Task: estimate the B3PW91 result for SnAsS₃ in #12.
Answer: calculated band gap Eg 2.12 eV